PVO4 [I-4], (100) surface, 10.5 Å film by WC => electron affinity 6.14 eV
MgZn2S2Se [P3m1, #156], neutral Se-on-Mg antisite defect, 24-atom supercell, +1.5% in-plane biaxial strain, (0001)-oriented in the ordered crystal's frame by DFT (PBEsol) => calculated widest gap near the Fermi level 0.795 eV, calculated gap between filled and empty levels 0.795 eV